Calculated properties

formula; space group; system; theory; remark; result
alpha-quartz GeO2; -; silicon atom occupying a germanium lattice site, charge 0, C2 symmetry, local vibrational mode: the 4th highest of 10, mostly of atoms other than the defect's Si; DFT (r2SCAN); may lie within the host's longitudinal optical band; "share of the mode's kinetic energy (on an O 1.63 Å from the defect's Si, the higher in share of 2 such) 0.33; share of the mode's kinetic energy (on an O 1.63 Å from the defect's Si, the lower in share of 2 such) 0.23; share of the mode's kinetic energy (on an O 1.62 Å from the defect's Si, the higher in share of 2 such) 0.22; share of the mode's kinetic energy (on an O 1.62 Å from the defect's Si, the lower in share of 2 such) 0.17"
initially clean NiAl(110) after adsorption of 8.7 O atoms per nm²; -; in-plane supercell area: 0.92 nm2; r2SCAN+rVV10; "a rebuilt layer, which a real surface needn't reach; this method missed its lab check on level shifts"; change in work function from the unmodified surface 0.62 eV
adsorbate-free Co(0001); -; Mo atom (bonded to O and 4 Cl, and to 2 Co of the surface) of intact adsorbed MoOCl4, surface concentration Γ = 1.19 nm⁻²; r2SCAN ΔSCF on r2SCAN+rVV10 geometries; "not checked against measurements; at best metastable, as a reacted form is lower; about the mean of a spin-split line; less sure for a transition metal in a compound"; initial-state part of the Mo 3d5/2 shift (relative to Mo bonded to O and 4 Cl in gaseous MoOCl4, after adding the adsorbate-free surface's work function) -2.83 eV
zircon-type HfSiO4; -; lanthanum atom occupying a hafnium lattice site next to an interstitial hydrogen atom, charge +2, spin 1, about C1 symmetry, nucleus: O with 1 Si at 1.66 Å and 2 Hf at 2.19 to 2.29 Å, 2.25 Å from the atom with the most spin; DD-PBE0 on HSE06 geometries; the defect's images may have set the spin's place; "isotropic ¹⁷O hyperfine coupling a -27.5 MHz; axial ¹⁷O hyperfine coupling b (A∥ = a + 2b) -28.7 MHz; quadrupole coupling eQVzz/h of ¹⁷O 4.21 MHz; net spin on the atom (in its Voronoi cell) 0.342 electrons"
aminated m-HfO2(001) with 3.8 bridging NH2/nm² and 3.8 bridging OH/nm²; -; "F atom (bonded to B; accepting an H bond from N, accepting an H bond from O) of intact adsorbed BF3, surface concentration Γ = 0.95 nm⁻²"; HSE06 ΔSCF on r2SCAN+rVV10 geometries; "not checked against measurements; the surface is metastable, as it has a lower form"; core-level F 1s binding-energy shift (relative to F bonded to B in gaseous BF3) -4.18 eV
BN; -; recoiling B atom, hexagonal BN structure, bonded to 3 N, 192-atom cell at 0 K, at r2SCAN+rVV10's lattice, kicked about 3° off [0001], 88° from pointing at a bonded neighbour, on a line that passes 0.2 Å from the N atom 3.2 Å ahead, one trajectory after a recoil of 39.1 eV; r2SCAN molecular dynamics; -; "potential energy over the perfect crystal's (at 2.13 fs) 2.29 eV; potential energy over the perfect crystal's (at 2.99 fs) 4.26 eV; potential energy over the perfect crystal's (at 4.76 fs) 8.69 eV; potential energy over the perfect crystal's (at 7.14 fs) 13.33 eV; potential energy over the perfect crystal's (at 10.31 fs) 27.45 eV; potential energy over the perfect crystal's (at 15.24 fs) 19.03 eV"
amorphous form of HfOF2; -; reaction Hf* + F* + H2(g) → HfH* + HF(g) at a top Hf atom (originally bonded to 6 F), in-plane supercell area: 1.39 nm2; HSE06-D3(BJ)//r2SCAN+rVV10; "not checked against measurements; one site of one small amorphous model"; reaction energy of the ligand's uptake 1.98 eV
Rh(CH2CHCH2)(CO)2(ads) → Rh(CH2CCH2)(CO)2(ads) + H(ads) on Si-terminated RhSi(011), MnP structure with axes b < a < c, at an Rh precoverage of 20.2 nm⁻²; -; periodic surface cell of 1.58 square nanometres; harmonic transition-state theory on optB88-vdW//rev-vdW-DF2; "the same calculation in rev-vdW-DF2 missed its lab check on clean surfaces' barriers; an adsorbed state may be short-lived; it may split as it lands; the surface itself rearranges; may be too fast, as any rise to the separated fragments isn't counted"; "log10 of the forward rate constant in s⁻¹ (200 °C) 5.6; log10 of the forward rate constant in s⁻¹ (300 °C) 7.0; log10 of the forward rate constant in s⁻¹ (400 °C) 8.1"
Ru(acac)2 adsorbed on Al-terminated RuAl(100) precovered with 7.4 Al per nm²; -; 1.61 nm² cell, acac: acetylacetonate; r2SCAN+rVV10//rev-vdW-DF2; "the same calculation in rev-vdW-DF2 missed its lab check on clean surfaces; it binds differently on the clean surface"; change in adsorption energy from the clean surface (positive if weaker) -0.33 eV
migration of oxygen in the plane of the coincidence interface between Ir(111) and the Ti-terminated (111) face of TiN; -; domain-matched at 16:13 surface unit cells, 13.9° twist, TiN carrying strains of 0.8% and 0.8%; DFT-PBEsol; "the same calculation in r2SCAN missed its lab check; an idealized interface; metastable, as the host can rebuild around the defect"; energy of the substitutional O above the most stable state of O there 0.59 eV
In-Ga-Zn oxide (amorphous, 5:1:3 metal atomic ratio); -; O atom (bonded to 3 In and 1 Ga at 1.86 to 2.39 Å), no defects, quench #6; r2SCAN with semicore states; "such values missed their lab check; a learned potential made the glass"; quadrupole coupling C_Q of ¹⁷O 4.51 MHz
In-Ga-Zn oxide (amorphous, 3:2:1 metal atomic ratio); -; "In atom (bonded to 6 O; 3.69 Å from the defect) at an O vacancy holding one H (charge +1; as H on metal; the missing O was bonded to 1 In, 2 Ga and 1 Zn; nearest metals Ga at 1.9 Å, In at 2.4 Å, Zn at 2.5 Å, Ga at 2.6 Å and Ga at 3.5 Å)"; DFT (r2SCAN); "not checked against measurements; a learned potential made the glass; without the cell's charged background, about 0.2 eV higher per unit of positive charge; with the core hole its sign may differ"; "initial-state In 1s binding-energy shift (relative to its element's mean in the defect-free film) 0.66 eV; initial-state In 1s binding-energy shift (relative to the same atom without the defect) 0.15 eV"
OH⁻-induced Ge–O bond breaking in the oxidized-SiGe model compound Ge(OH)F2-OSiH3 in water; -; explicit solvation by 3 further H2O, 1 mol dm⁻³ etchant, by an associative mechanism; ωB97M-V/C-PCM//B3LYP-D4; this method missed its lab check; "Gibbs energy of the third intermediate relative to the separated reactants (adduct, 25 °C) -84.3 kJ/mol; Gibbs energy of the fourth transition state relative to the separated reactants (2 H transfers, 25 °C) -47.7 kJ/mol; Gibbs energy of the fourth intermediate relative to the separated reactants (adduct, 25 °C) -69.6 kJ/mol; Gibbs energy of the fifth transition state relative to the separated reactants (Ge-O breaks, 25 °C) -68.3 kJ/mol; Gibbs energy of the product complex relative to the separated reactants (25 °C) -96.3 kJ/mol"
thermal ALD of CuAl on Al/Cu-terminated η2-CuAl(001) (axes b < c < a) from Cu(dmap)2, then Al(N(CH3)2)3, then H2; -; doses: 10 Pa for 2 s then 100 Pa for 10 s then 100 Pa for 10 s, with 5 s purges, dmap: 1-dimethylamino-2-propoxide; a mean-field microkinetic model on r2SCAN+rVV10//rev-vdW-DF2 (worse than guessing on published processes); "this model missed its lab check; growth from the precursor alone may be false; the precursor already loosens a ligand as it lands; the model has no sink for the precursor's carbon, so any that stays limits growth; saturation is unsure, as dense layers rebuild the surface; no growth of CuAl; that may be false, as this functional puts deposition too far uphill; not yet steady"; "net Al growth per cycle (100 °C) 0.00 atoms/nm²; net Cu growth per cycle (100 °C) 0.096 atoms/nm²"
wurtzite AlN; -; cadmium atom occupying an aluminum lattice site, charge +1, spin 1, about C1 symmetry, nucleus: Al with 4 N at 1.87 to 1.89 Å, 1.89 Å from the atom with the most spin, the lower in isotropic coupling's size of 2 such; PBEsol on HSE06 geometries; the isotropic part lacks core polarization; "isotropic ²⁷Al hyperfine coupling a -7.93 MHz; axial ²⁷Al hyperfine coupling b (A∥ = a + 2b) 0.20 MHz"
Ag adatom on Cu(110); -; -; r2SCAN+rVV10; -; "distance to the nearest Cu atom (at the easiest hop's saddle) 2.45 Å; height above the clean surface's outermost atom (at the easiest hop's saddle) 1.39 Å; Bader charge (at the easiest hop's saddle) -0.02 e; magnitude of its Hirshfeld spin moment (at the easiest hop's saddle) 0.00 μB"
Ta; P42/mnm; Be migration by the interstitial mechanism; DFT (r2SCAN); -; "Bader charge of Be (at the transition state) 0.18 e; magnetic moment of Be (at the transition state) 0 μB; relaxation volume (at the transition state) 11.2 Å³; shortest Be-Ta distance (at the transition state) 2.22 Å"
Al2O3 on the In-terminated (001) face of InP; -; "O atom (bonded to 2 Al at 1.78 to 1.81 Å and 1 In at 2.15 Å; 4.8 Å from the defect's centre; 1.2 Å into the amorphous Al2O3 from the interface) at an In dangling bond (backed by two P and one O) (charge +1; 0.9 Å into the InP from the interface) in a stack"; HSE06 ΔSCF; "atoms' shifts narrowly missed their lab check; one small model of the interface; includes a wider rearrangement of the stack"; core-level O 1s binding-energy shift (relative to the same atom without the defect) 0.73 eV
gaseous MoCl2I2; -; -; PW6B95-D3(BJ)//ωB97X-D3(BJ); the singlet is spin-contaminated, so the true gap may be twice this; energy of the singlet relative to the triplet 31.1 kJ/mol
adsorbate-free Ru(0001); -; gain peak (mostly the symmetric C-H stretch of CH2 bonded to N and Ru) in the infrared difference spectrum (after less before, reacting groups only, field normal to the surface, 20 cm-1 line width) of the step NMe2* → MeN=CH2* + H* (earlier: NMe2 is adsorbed alone), slab model with a cell area of 1.0 nm²; r2SCAN+rVV10; "such values missed their lab check in r2SCAN+rVV10; the product may have lower forms"; harmonic wavenumber 2935 cm-1
amorphous In-Ga-Zn oxide (In:Ga:Zn = 2:1:1); -; "Zn atom (bonded to 6 O; 3.93 Å from the defect) at an O vacancy holding one H (charge -1; as H on metal; the missing O was bonded to 3 In and 1 Zn; nearest metals In at 1.8 Å, In at 2.1 Å, Zn at 2.2 Å, In at 2.3 Å and Ga at 3.2 Å)"; HSE06 on r2SCAN geometries; "such values missed their lab check; a learned potential made the glass; it may ionize in a larger cell; metals trap two of the electrons, and in HSE06 such forms are almost never as stable as charge +1; the sign means little, as η is near 1"; quadrupole coupling C_Q of ⁶⁷Zn -13.5 MHz
one water molecule incorporated either molecularly or dissociatively (two OH) in amorphous InZnO of composition In:Zn = 2:1; -; averaged over sites adjacent to cavities, Fermi level at the CBM, with respect to gaseous H₂O; hybrid DFT (HSE06); "a learned potential made the glass; not checked against measurements, and a related check on crystals missed; without dispersion"; "formation energy (charge 0, as two hydroxyls) -1.15 eV; formation energy (charge 0, as a whole molecule) -0.51 eV"
vitreous Ga2O3; -; reaction Ga-O + H2 → Ga-H + H-O of one molecule with one Ga-O bond, at one 1.78 Å bond picked for a low transition state and for a low product, with the attacked Ga bonded to 4 O, and the leaving O to 2 Ga at an angle of 140° to the bond, at the transition state; r2SCAN+rVV10; "a learned potential made the glass; reducing the cations instead may be far more favourable; the attacked bond doesn't fully break"; "imaginary wavenumber with the rest of the glass held still 598 cm-1; distance from the attacked Ga to the leaving O 1.84 Å; distance from the attacked Ga to the molecule's attacking H 2.47 Å; distance from the molecule's attacking H to the transferred H 0.96 Å; distance from the leaving O to the transferred H 1.27 Å"
amorphous SiO2 surface model (OH coverage = 4.1 nm⁻²); -; "band of the Si-O stretch of OH bonded to Si (the lower in wavenumber of 2 such; one mode per cell) at the reacting site after the step O-H* + O-MoOCl3* → (O)2MoOCl2* + HCl (earlier: MoOCl4 binds at O-H and loses Cl as HCl), slab model with a cell area of 1.5 nm²"; r2SCAN+rVV10; "one small patch, and a learned potential made the glass; the product may have lower forms"; "mean length of the stretching bonds 1.628 Å; Cartesian force constant between the bond's two atoms (along the bond) 25.9 eV/Å²"